{"formula": "magnesium metaphosphate", "sg": "#15", "xc": "DFT-r2SCAN", "rms displacement u_rms of O along [100] at T = 298 K [Å]": 0.095, "O rms displacement from equilibrium along b, ⟨u_b²⟩^(1/2), at 298 K [Å]": 0.099, "root mean square atomic displacement (O, ∥ c, 298 K) [Å]": 0.096}
{"formula": "VCa5O6", "sg": "#12", "xc": "r2SCAN+U", "root-mean-square displacement of Ca along one axis at 298 K [Å]": 0.068, "root-mean-square displacement of V along one axis at 298 K [Å]": 0.068, "root-mean-square displacement of O along one axis at 298 K [Å]": 0.075}